First-principles data

(0001) surface of β-Si₃N₄ with OH and NH coverages of 6.0 and 6.0 nm⁻², Al atom (bonded to 3 Cl, and to O of the surface) of intact adsorbed AlCl3, adsorption density 0.67 nm⁻²; r2SCAN+rVV10 (remark: the surface is metastable, as it has a lower form; a bond of the surface opens); smallest bonded Al–Cl distance: 2.11 Å; largest bonded Al–Cl distance: 2.18 Å; interatomic distance of the Al-O bond (adsorbate to substrate): 1.75 Å; height above the topmost non-hydrogen atom of the adsorbate-free surface: 1.7 Å